Ta$_3$HgN [Cmcm], at the lattice parameters of Ta$_3$ZnN / SOGGA11 / density of states within about 0.2 eV of the Fermi level: 0.421 states/eV per atom
Rh$_3$Ni$_7$ [C2/m], (100)-plane biaxial strain: +2% / r²SCAN / density of states within about 0.2 eV of the Fermi level: 1.126 states/eV per atom / spin polarisation near the Fermi level: -67.60 % / largest spin moment on one atom: 0.929 μB
Ag$_5$Cu$_3$ [I4mm], uniaxial [100] strain of -3% / r2SCAN+SOC / density of states within about 0.2 eV of the Fermi level: 0.252 states/eV per atom
Nb4LiAlC2 [P-6m2], on the lattice of Nb4ZnAlC2 / PBEsol / density of states within about 0.2 eV of the Fermi level: 0.593 states/eV per atom
NbMoAuAl5 [Pmm2] / PBEsol / density of states within about 0.2 eV of the Fermi level: 0.341 states/eV per atom / shear modulus (Hill average): 91.69 GPa / Young's modulus (Hill average): 228.2 GPa / Poisson's ratio (Hill average): 0.244 / longitudinal speed of sound in a polycrystal: 6.223 km/s / transverse speed of sound in a polycrystal: 3.620 km/s
Sc$_2$PAs [R$\bar{3}$m] / PBEsol / density of states within about 0.2 eV of the Fermi level: 0.143 states/eV per atom / shear modulus (Hill average): 60.49 GPa / Young's modulus (Hill average): 150.6 GPa / elastic constant C11: 174.0 GPa / elastic constant C12: 51.93 GPa / elastic constant C13: 68.70 GPa
Ti2Al2C3 [C2/m], +6.75% shear strain between [001] and [010] / MS-PBEl / density of states within about 0.2 eV of the Fermi level: 0.324 states/eV per atom
Cr$_2$B$_3$ [Cmcm], [100]–[001] shear strain: +3.6% / WC / density of states within about 0.2 eV of the Fermi level: 0.636 states/eV per atom
L12-ordered Au$_3$Cu, (111)-plane biaxial strain: -1% / optB88-vdW (remark: doubtful) / density of states within about 0.2 eV of the Fermi level: 0.310 states/eV per atom / mean Fermi velocity: 8.755 10⁵ m/s
La₂FeTiSe₆ [#225] / PBEsol / density of states within about 0.2 eV of the Fermi level: 0.601 states/eV per atom / spin polarisation near the Fermi level: -36.04 %
Hf$_4$MoWPb$_2$ [P4/mmm], (100)-plane biaxial strain: +1% / rMS-RPBEl / density of states within about 0.2 eV of the Fermi level: 0.497 states/eV per atom
bcc Sb, at 1 GPa / r2SCAN+SOC / density of states within about 0.2 eV of the Fermi level: 0.586 states/eV per atom / mean Fermi velocity: 14.70 10⁵ m/s